Calculated properties

amorphous indium gallium zinc oxide with an atomic ratio of In:Ga:Zn = 1:3:2, Zn atom (neighbours O at 1.94, 1.97, 1.98 and 2.07 Å; nearest metal Ga at 2.94 Å; 4.92 Å from the defect) at an O vacancy (charge +1; the missing O was bonded to 1 In and 2 Ga; nearest metals Ga at 1.8 Å, Ga at 1.8 Å, In at 2.5 Å, Ga at 3.0 Å and Zn at 3.2 Å)
functional: HSE06 on r²SCAN geometries
remark: a learned potential made the glass; this form is never the stable one in HSE06
s-like net spin within the atom's PAW radius: 0.003 electrons
α minus β p-electron population in the atom's PAW sphere: 0.003 electrons
d contribution to the atomic spin moment inside the PAW sphere: 0.001 electrons